Formula, System, Theory, Remark, "Energy change from the bare film (per pair of charges put on the faces, taking up H2O, negative if favorable) [eV]"
polar o-phase (Pca21) HfO₂ (011) film with 8 layers of metal ions and vacuum on both sides, "polar axis c, in-plane lattice relaxed, with areas as cut, with 1 × (OH⁻ added on the positive face and H⁺ added on the negative face) per 37 Å² cell", one-shot HSE06 on r²SCAN+rVV10 orbitals and geometries, "not checked against measurements; rough, as the bare film leaves this phase", 0.606